transition-state theory on optB88-vdW//r2SCAN+rVV10 predicts that (cyclopentadienyl)trimethoxohafnium adsorbed on TiN(100) (clean surface) (1.16 nm² cell, gas at 10 Pa) (remark: not checked against measurements; crowded by its periodic images) has a log10 of the equilibrium fractional coverage by the intact molecule, ignoring reactions (250 °C) of 0.0. transition-state theory on r2SCAN+rVV10 gives MoO2Cl2 adsorbed on a full inhibitor layer of benzoic acid (bound by PhCOOH + NH2* → C7H5O2* + NH3; 4.3 per nm²) on amorphous Si3N4 film surface with NH2 and NH site densities of 4.3 and 4.3 nm⁻², respectively (1.16 nm² cell, gas at 10 Pa) (remark: not checked against measurements; one patch of a glass that a learned potential made; the slab has a lower form; with estimated vibrations) a log10 of the equilibrium fractional coverage by the intact molecule, ignoring reactions (400 °C) of -10.2. transition-state theory on rev-vdW-DF2//r2SCAN+rVV10 gives bis(acetylacetonato)dicarbonylruthenium adsorbed on clean W(110) surface (1.48 nm² cell, gas at 10 Pa) (remark: this method missed its lab check on desorption; crowded by its periodic images; the adsorbed molecule has a nearly broken bond) a log10 of the equilibrium fractional coverage by the intact molecule, ignoring reactions (250 °C) of 0.0. transition-state theory on ωB97M-V//r2SCAN+rVV10 gives tricarbonyl(trimethylenemethane)ruthenium adsorbed on a full inhibitor layer of ethanol (bound by EtOH + OH* → C2H5O* + H2O; 5.4 per nm²), less one molecule per cell, on a-Al2O3 (7.2 OH/nm²) (1.11 nm² cell, gas at 10 Pa) (remark: not checked against measurements; one patch of a glass that a learned potential made; the slab has a lower form; with estimated vibrations) a log10 of the equilibrium fractional coverage by the intact molecule, ignoring reactions (250 °C) of -6.8. transition-state theory on optB88-vdW//r2SCAN+rVV10 gives Mo(CO)6 adsorbed on a full inhibitor layer of ethanol (bound by EtOH → C2H5O* + ½ H2; 5.9 per nm²) on clean Mo(110) surface (1.54 nm² cell, gas at 10 Pa) (remark: not checked against measurements; with estimated vibrations) a log10 of the equilibrium fractional coverage by the intact molecule, ignoring reactions (250 °C) of -7.8. transition-state theory on rev-vdW-DF2//r2SCAN+rVV10 gives bis(ethylcyclopentadienyl)ruthenium adsorbed on a full inhibitor layer of benzotriazole (bound by benzotriazole → C6H4N3* + ½ H2; 4.7 per nm²) on clean Cu(111) surface (1.48 nm² cell, gas at 10 Pa) (remark: not checked against measurements; with estimated vibrations) a log10 of the equilibrium fractional coverage by the intact molecule, ignoring reactions (250 °C) of -10.1. transition-state theory on r2SCAN+rVV10 gives RuO4 adsorbed on clean Ru(0001) surface (1.01 nm² cell, gas at 10 Pa) (remark: a lower, reacted state exists) a log10 of the equilibrium fractional coverage by the intact molecule, ignoring reactions (250 °C) of 0.0. transition-state theory on HSE06-D3(BJ)//r2SCAN+rVV10 gives aniline adsorbed on (101) surface of α-cristobalite SiO2 with 4.9 Si–H bonds per nm² (1.63 nm² cell, gas at 10 Pa) (remark: not checked against measurements) a log10 of the equilibrium fractional coverage by the intact molecule, ignoring reactions (250 °C) of -8.0.